First-principles data

r2SCAN meta-GGA gives ScHfGe4 in Amm2 a Hf quadrupolar coupling magnitude of 268 MHz and a highest Hf NQR frequency of 56.9 MHz.

r2SCAN meta-GGA predicts that CsH4F5 in I41/a has a H quadrupolar coupling magnitude of 0.201 MHz and a highest H NQR frequency of 0.151 MHz.

r2SCAN meta-GGA gives GaNbF6 in P312 a Nb quadrupolar coupling magnitude of 11.8 MHz, a highest Nb NQR frequency of 1.97 MHz, an EFG V_zz (F) of 4.05 ×10²¹ V/m² and an asymmetry parameter η of the F EFG tensor of 0.13.

r2SCAN meta-GGA gives La3Pd2In3 in P-62m a Pd quadrupolar coupling magnitude of 203 MHz, a highest Pd NQR frequency of 61.0 MHz, an EFG V_zz (In) of -9.86 ×10²¹ V/m², an asymmetry parameter η of the In EFG tensor of 0.40, an In quadrupolar coupling magnitude of 184 MHz and a highest In NQR frequency of 30.3 MHz.

r2SCAN meta-GGA gives V6AuAl in Pm-3 an Al quadrupolar coupling magnitude of 1.20 MHz and a highest Al NQR frequency of 0.360 MHz.

r2SCAN+U+rVV10 gives Sr2MnCl6 in P21/c a Mn quadrupolar coupling magnitude of 16.4 MHz and a highest Mn NQR frequency of 4.36 MHz.

r2SCAN meta-GGA gives RbLiPbF6 in P-31c a Li quadrupolar coupling magnitude of 0.046 MHz, a highest Li NQR frequency of 0.023 MHz, an EFG V_zz (Pb) of 5.33 ×10²¹ V/m², an asymmetry parameter η of the Pb EFG tensor of 0.00, an EFG V_zz (F) of 12.7 ×10²¹ V/m² and an asymmetry parameter η of the F EFG tensor of 0.12.

r2SCAN meta-GGA predicts that ZrNb2B6 in P6/mmm has a Nb quadrupolar coupling magnitude of 41.8 MHz, a highest Nb NQR frequency of 6.96 MHz, an EFG V_zz (B) of -0.20 ×10²¹ V/m², an asymmetry parameter η of the B EFG tensor of 0.15, a B quadrupolar coupling magnitude of 0.197 MHz and a highest B NQR frequency of 0.099 MHz.

r2SCAN+rVV10 gives Ba4GeSI2 in P2/m a S quadrupolar coupling magnitude of 2.46 MHz and a highest S NQR frequency of 1.25 MHz.

r2SCAN meta-GGA gives SrMgIn in C2/m a Mg quadrupolar coupling magnitude of 2.87 MHz, a highest Mg NQR frequency of 0.856 MHz, an EFG V_zz (In) of 6.35 ×10²¹ V/m², an asymmetry parameter η of the In EFG tensor of 0.98, an In quadrupolar coupling magnitude of 118 MHz and a highest In NQR frequency of 18.1 MHz.

r2SCAN meta-GGA predicts that VPdAu6 in P4/mmm has a Pd quadrupolar coupling magnitude of 36.7 MHz and a highest Pd NQR frequency of 11.0 MHz.

r2SCAN meta-GGA predicts that Bi2CuSbS5 in Cmc21 has a Sb quadrupolar coupling magnitude of 157 MHz and a highest Sb NQR frequency of 47.0 MHz.